Q: What does DFT-LDA give for SrPtTeO6 [P312]?
A: The formation energy is -1.80 eV/atom.

Q: What does PET-OMat-S (machine-learned potential) give for Ga6AlN3P4 [R3m]?
A: The formation energy is -0.28 eV/atom.

Task: estimate the DFT (PBEsol) result for SrAu3Ge [P4/nmm].
Answer: formation energy -0.52 eV/atom

Q: What does r2SCAN meta-GGA give for Cd6ZnS2Se5 [R3m]?
A: The formation energy is -0.76 eV/atom.

Task: estimate the PET-OMat-S (machine-learned potential) result for Mo2RuTe4 [P-1].
Answer: formation energy -0.31 eV/atom

Q: What does HSE06 hybrid DFT give for Au2CuPbSe4 [I-42m]?
A: The formation energy is -0.09 eV/atom.

Task: estimate the DFT (PBEsol) result for Sn5Pb2Si3 [Imm2].
Answer: formation energy 0.20 eV/atom

Q: What does HSE06 hybrid DFT give for MgGaB4 [P6/mmm] (remark: doubtful: it includes the strain energy of another functional's geometry)?
A: The formation energy is 0.10 eV/atom.

Task: estimate the DFT-LDA result for Ti2Ir [Fd-3m] (remark: doubtful: it includes the strain energy of another functional's geometry).
Answer: formation energy -0.61 eV/atom

Q: What does SevenNet-0+D3(BJ) (machine-learned potential) give for MgCdPb2O4 [Pmm2] (remark: doubtful: it relaxed to a cell whose proportions differ from the given one's by over 8%)?
A: The formation energy is -1.34 eV/atom.

Q: What does PET-OMat-S (machine-learned potential) give for ScRh4Al3 [Pmmm]?
A: The formation energy is -1.06 eV/atom.

Q: What does vdW-DF-C09 give for InCuTiCl6 [P312] (remark: doubtful: it includes the strain energy of another functional's geometry)?
A: The formation energy is -1.40 eV/atom.